Simulation summary

* NiFeF6 (Fm-3m): r2SCAN+U heat of formation -2.19 eV/atom
* RuO2F (C2/c): r2SCAN meta-GGA heat of formation -1.23 eV/atom